Computed values

VGa3 (space group I4/mmm) was studied in r²SCAN, where its formation energy from the elements equals -0.19 eV atom⁻¹.
Within r²SCAN+rVV10, CsAgS (space group Cmcm) is found to have a formation energy from the elements of -0.81 eV atom⁻¹.
YPI (space group C2/m, No. 12) was studied in rev-vdW-DF2, where its formation energy from the elements equals -1.25 eV atom⁻¹.
SrBe₂N₂ (space group I4/mcm, No. 140) was studied in r²SCAN+rVV10, where its formation energy from the elements equals -1.27 eV atom⁻¹.
RbIrO₃ (space group Cmcm, No. 63) was studied in r²SCAN, where its formation energy from the elements equals -1.16 eV atom⁻¹.
Within rev-vdW-DF2, Ta₂MoS₆ (space group P3m1, No. 156) is found to have a formation energy from the elements of -1.04 eV atom⁻¹.
BiInSe₃ (space group R3m, No. 160) was studied in r²SCAN, where its formation energy from the elements equals -0.55 eV atom⁻¹.
Within r²SCAN, YbPd₃H (space group Pm3̄m, No. 221) is found to have a formation energy from the elements of -0.65 eV atom⁻¹.